1. Hf2Ru2VN5 (I4/mmm): LAK spin polarisation in the vicinity of the Fermi level 64.20 %, largest local magnetic moment (spin contribution) 1.401 μB
2. AuGa8Sb (C222): PET-OMat-S (machine-learned potential) lowest optical phonon frequency at Γ (imaginary shown as negative) 25.70 cm-1
3. Ca$_{2}$SnO$_{4}$ (Pbam): SCAN (remark: doubtful: it includes the strain energy of another functional's geometry) formation energy from the elements -2.78 eV/atom
4. Fe$_{2}$Pd (P$\bar{3}$m1), at the lattice parameters of Fe$_{2}$Ni: LDA (VWN) net spin moment 0.00 Bohr magnetons per atom
5. Hf$_{2}$Ti$_{5}$N$_{7}$ (C2/m), ordering with C2/m symmetry, 43% of pairs unlike: WC (remark: doubtful: it includes the strain energy of another functional's geometry) formation energy from the elements -1.92 eV/atom
6. vacancy-ordered double perovskite Cs2WCl6 (Fm-3m): GGA-PBE bulk modulus 9 GPa
7. TiSnSi2O8 (Pm): MACE-MPA-0 (machine-learned potential) formation energy from the elements -2.54 eV/atom
8. SiGe (Imm2): GFN1-xTB (tight binding) bulk modulus 77 GPa
9. ScGa2N3 (P3m1): r²SCAN isotropic shear modulus μ (Hill approximation) 66.11 GPa, E$_{VRH}$ 175.7 GPa, elastic modulus C$_{11}$ 299.8 GPa, elastic modulus C$_{12}$ 115.7 GPa, elastic modulus C$_{13}$ 93.68 GPa
10. hexagonal ZnSe, biaxial ε$_{∥}$ = +1%, (0001) plane: GGA-PBEsol ΔE vs. the undeformed cell 1.446 meV/atom, average in-plane stress (tensile positive) 1.279 GPa
11. CaAl$_{2}$TiO$_{6}$ (P4/mmm): SCAN formation energy from the elements -2.98 eV/atom
12. MoVC2 (P-3m1): PBE+SOC density of electronic states g(E) within roughly 0.2 eV on either side of the Fermi level 0.727 states/eV per atom, mean carrier speed at the Fermi energy 3.067 10⁵ m/s
13. W$_{2}$MoS$_{3}$Se$_{3}$ (Cm), biaxial ε$_{∥}$ = -1.5%, (001) plane: GLLB-SC calculated energy gap 1.34 eV
14. NbTe$_{2}$, 2D sheet, at the lattice parameters of MoTe$_{2}$: GGA-PBE work function Φ 4.94 eV
15. Ta2WMoP4 (Pmm2), +1% uniaxial strain along [100]: r²SCAN density of electronic states g(E) within roughly 0.2 eV on either side of the Fermi level 0.432 states/eV per atom, ΔE vs. the undeformed cell 1.126 meV/atom, uniaxial stress (tension positive) 2.409 GPa
16. WMo2ReTe8, sheet: GGA-PBE work function Φ 4.08 eV
17. Cd$_{4}$NSbBr$_{2}$ (I$\bar{4}$m2): PET-OMAD-S (machine-learned potential) formation energy from the elements -0.01 eV/atom
18. cubic BaSnO3 (Pm-3m), -1.5% biaxial strain in the (111) plane: GGA-PBE (remark: doubtful) hole conductivity effective mass (directional harmonic mean) 1.019 m₀
19. SrAg2ZrSn2 (R3m): MACE-MPA-0 (machine-learned potential) atomic volume 26.0 Å^3/atom
20. B2 PdAl (Pm-3m): MACE-MPA-0 (machine-learned potential) bulk modulus 150 GPa
21. SrHf5 (P2/m): PET-OMAD-S (machine-learned potential) formation energy from the elements 0.31 eV/atom
22. SnSSe (P3m1), biaxial ε$_{∥}$ = -0.8%, (0001) plane: SevenNet-0+D3(BJ) (machine-learned potential) ΔE vs. the undeformed cell 1.083 meV/atom, average in-plane stress (tensile positive) -0.916 GPa
23. SnSi$_{7}$C$_{8}$ (P3m1): GFN1-xTB (tight binding) (remark: without LO-TO splitting) maximum zone-center phonon frequency (no LO-TO splitting) 884 cm-1
24. CuBiS$_{3}$ (R3c), under 6 GPa: rev-vdW-DF2 calculated energy gap 0.00 eV